KO6OsW (space group Imma) | r2SCAN+rVV10 | ΔEf -1.9 eV per atom
BrNaO2Tl4 (space group C2/c) | DFT-HSE06 | computed Eg 1.2 eV
AlCu3S3 (space group P-31m) | DFT-HSE06 | net magnetic moment μ 0.0 μB/atom
AuCsS (space group Pmma) | r2SCAN+rVV10 | ΔEf -0.9 eV per atom